DFT results

bare Co(0001), surface Co atom (bonded to 9 Co, and to Cl and Ta of the adsorbate; 0.1 Å above the adsorbate-free surface's top heavy atom; one of 2 alike) beside intact adsorbed TaCl5, coverage 1.19 per nm² / r²SCAN ΔSCF on r²SCAN+rVV10 geometries (remark: its lab check passed, but had no case like this; its calibration, in a metal, may not carry over; about the mean of a spin-split line) / core-level Co 2p3/2 binding energy (from the Fermi level, calibrated to one measured line) 778.32 eV